First-principles data

| Formula | System | Theory | Remark | Result |
|---|---|---|---|---|
| H–Si(111) (one Si–H bond per top-layer atom) | C atom (in C9H24HfN3; bonded to 3 H and C; one of 3 alike) of the adsorbed product of the step Si-H* + Hf(NEtMe)4 → Si-Hf(NEtMe)3* + HNEtMe, adsorption density 0.87 nm⁻² | HSE06 ΔSCF on r2SCAN+rVV10 geometries | its lab check passed, but had no case like this; the product may have lower forms | C 1s XPS peak position on a binding-energy scale zeroed at the adsorbate-free surface's vacuum level and calibrated with one measured line 289.80 eV |
| α-cristobalite SiO2(101) slab with single (Q3) silanols at a coverage of 4.9 nm⁻² | C atom (in C4H10AlO; bonded to H, O and 2 C) of the adsorbed product of the step O-H* + AlMe2(OiPr) → O-AlMe(OiPr)* + CH4, adsorption density 0.61 nm⁻² | HSE06 ΔSCF on r2SCAN+rVV10 geometries | its lab check passed, but had no case like this; the product may have lower forms | C 1s XPS peak position on a binding-energy scale zeroed at the adsorbate-free surface's vacuum level and calibrated with one measured line 291.77 eV |
| pristine ruthenium (0001) substrate | C atom (bonded to 2 H, N and C; one of 2 alike) of intact adsorbed trimethyl(pyrrolidino)silane, adsorption density 0.99 nm⁻² | RPBE ΔSCF on r2SCAN+rVV10 geometries | its lab check passed, but had no case like this | C 1s BE (vs. E_F, one-point calibration to experiment) 285.53 eV |
| bare, unpassivated NiSi(010) (space group No. 62, Pnma setting, b shortest) | C atom (in C5H5Mg; bonded to H, 2 C and Mg; one of 5 alike) of reacted MgCp2 (split into C5H5Mg (on Ni) and C5H5 (on Ni and Si)), adsorption density 0.89 nm⁻² | r2SCAN ΔSCF on r2SCAN+rVV10 geometries | its lab check passed, but had no case like this; the thin slab distorts; the surface is metastable, as it has a lower form; other products may be lower; a charge-transfer final state, so the main line may lie higher | C 1s BE (vs. E_F, one-point calibration to experiment) 284.45 eV |